First-principles data

Formula; Space group; Theory; Result
La4Te3; C2/m; HSE06 hybrid DFT; largest magnitude of the magnetisation integrated over one La-centred atomic sphere 0.18 μ_B
rhombohedral zinc indium sulfide; R3m; r2SCAN+rVV10; "m_e* (∥ ab) 0.19 m₀; effective mass of electrons along the crystallographic c axis 0.17 m₀"
trigonal Ta₆BaCs₂O₃Br₁₅; P-31c; r2SCAN+rVV10; ρ_calc 6.20 g/cc
Nb2PdSe4S2; C2/m; r2SCAN+rVV10; "volume-specific absorption cross-section σ_abs/V of a small sphere in H₂O (400–700 nm) 8.9 μm²/μm³; volume-specific absorption cross-section σ_abs/V of a small sphere in H₂O (700–1350 nm) 3.8 μm²/μm³"